Computed values

At the PBE level, C1 Dy5 V3 in Cmcm shows a formation enthalpy of 0.31 eV/atom.
According to revTPSS, Ge1 Mn1 Sb2 Se4 Te1 in Cm (remark: doubtful: it includes the strain energy of another functional's geometry) has a formation enthalpy of -0.22 eV/atom.
At the r²SCAN level, C2 V1 Zr1 in P4/mmm shows a formation enthalpy of -0.59 eV/atom.
At the PBE+U level, Ta2CrO6 in P42/mnm shows a formation enthalpy of -3.05 eV/atom.